DFT results

r²SCAN with semicore states gives an O atom (bonded to 2 In and 1 Ga at 1.82 to 2.24 Å) in low-density a-InGaZnO4 (ρ = 4.75 g/cm³) (quenched sample no. 3, free of defects) (remark: such values missed their lab check; a learned potential made the glass; the sign means little, as η is near 1) a ¹⁷O NMR quadrupolar coupling parameter C_Q of 4.75 MHz.